DFT results

NaAlTe2 (I4/mcm) (+4.5% uniaxial strain along [100], other dimensions held) was studied in SCAN, where its calculated smallest direct gap equals 1.821 eV.
Within TPSS, TiOF2 (P4/mmm) (at 1.5 GPa) is found to have a calculated smallest direct gap of 2.485 eV.